DFT results

[DD-PBE0 on HSE06 geometries] 4H-silicon carbide (P6₃mc), vanadium incorporated on the silicon sublattice neighboring a silicon-on-carbon antisite defect, 4H polytype, charge +2, spin 1/2, on the hexagonal site of C and the hexagonal site of Si, about Cs symmetry, nucleus: Si with 3 C at 1.77 to 1.92 Å and 1 V at 2.17 Å, 2.17 Å from the atom with the most spin, mean of 3 alike: Voronoi atomic spin population ρ = 0.002 electrons
[PBEsol on HSE06 geometries] zinc-blende gallium phosphide (F4̄3m), tellurium incorporated on the phosphorus sublattice neighboring oxygen incorporated on the phosphorus sublattice, charge +1, spin 1/2, about C1 symmetry, nucleus: Ga with 1 O at 1.95 Å, 2 P at 2.34 to 2.37 Å and 1 Te at 2.67 Å, 3.76 Å from the atom with the most spin (remark: this charge is never the stable one): Voronoi atomic spin population ρ = 0.043 electrons
[HSE06] rutile tin dioxide (P4₂/mnm), nitrogen incorporated on the oxygen sublattice neighboring nitrogen incorporated on the oxygen sublattice, charge -1, spin 1/2, about Cs symmetry, nucleus: Sn with 6 O at 2.04 to 2.07 Å, 4.7 Å from the atom with the most spin: Voronoi atomic spin population ρ = -0.001 electrons
[r2SCAN on HSE06 geometries] monoclinic HfO2 (P21/c), F on O's site next to La on Hf's site, charge -1, spin 1/2, on the O site with 3 Hf at a mean 2.08 Å, about C1 symmetry, nucleus: Hf with 7 O at 2.05 to 2.23 Å, 3.36 Å from the atom with the most spin (remark: this charge is never the stable one): Voronoi atomic spin population ρ = 0.033 electrons
[DD-PBE0 on HSE06 geometries] diamond cubic silicon, lithium interstitial defect neighboring substitutional gold, charge +1, spin 3/2, about C3v symmetry, nucleus: Si with 4 Si at 2.34 to 2.40 Å and 1 Li at 2.45 Å, 4.02 Å from the atom with the most spin, mean of 3 alike (remark: the ground state is unsure): Voronoi atomic spin population ρ = 0.043 electrons
[PBEsol on HSE06 geometries] HfZrO4 (Pc), F on O's site next to W on Hf's site, polar orthorhombic phase, Hf and Zr in alternate (001) planes, charge 0, spin 3/2, on the O site with 2 Hf and 1 Zr at a mean 2.11 Å, about C1 symmetry, nucleus: Hf with 7 O at 2.04 to 2.23 Å, 3.33 Å from the atom with the most spin: Voronoi atomic spin population ρ = 0.014 electrons
[DD-PBE0 on HSE06 geometries] germanium-I, carbon-vacancy complex, at the measured lattice, charge -3, spin 1/2, about Cs symmetry, nucleus: Ge with 4 Ge at 2.45 to 2.46 Å, 5.8 Å from the atom with the most spin, mean of 2 alike: Voronoi atomic spin population ρ = 0.015 electrons
[PBEsol on HSE06 geometries] A-lanthanum oxide, chromium incorporated on the lanthanum sublattice, charge -1, spin 2, about C1 symmetry, nucleus: La with 7 O at 2.34 to 2.77 Å, 4.03 Å from the atom with the most spin: Voronoi atomic spin population ρ = 0.009 electrons
[r2SCAN on HSE06 geometries] α-quartz silica (P3₂21), potassium interstitial defect neighboring boron incorporated on the silicon sublattice, charge +1, spin 1/2, about C1 symmetry, nucleus: Si with 4 O at 1.59 to 1.65 Å, 1.65 Å from the atom with the most spin: Voronoi atomic spin population ρ = -0.010 electrons
[PBEsol on HSE06 geometries] hafnon (hafnium silicate), germanium incorporated on the hafnium sublattice, charge +1, spin 1/2, about C1 symmetry, nucleus: Ge with 6 O at 1.89 to 2.01 Å, part of the defect, 2.91 Å from the atom with the most spin: Voronoi atomic spin population ρ = -0.001 electrons
[r2SCAN on HSE06 geometries] α-Al2O3 (R-3c), interstitial Mo, charge +1, spin 1/2, about Ci symmetry, nucleus: Al with 6 O at 1.84 to 1.98 Å, 3.69 Å from the atom with the most spin, mean of 2 alike: Voronoi atomic spin population ρ = 0.001 electrons
[HSE06] beta-silicon nitride (P6₃/m), iridium interstitial defect, charge +2, spin 1/2, about Ci symmetry, nucleus: Si with 4 N at 1.71 to 1.78 Å, 2.8 Å from the atom with the most spin, mean of 2 alike: Voronoi atomic spin population ρ = -0.001 electrons
[PBEsol on HSE06 geometries] monoclinic zirconia (P2₁/c), niobium incorporated on the zirconium sublattice neighboring germanium incorporated on the zirconium sublattice, charge -2, spin 1/2, about C1 symmetry, nucleus: Zr with 7 O at 2.05 to 2.28 Å, 3.42 Å from the atom with the most spin: Voronoi atomic spin population ρ = 0.015 electrons